Computed values

crystal	space group	method	lattice parameter a [Å]	cell parameter along the c axis [Å]
CsLaTe₂	R3̄m	r²SCAN	4.769	26.76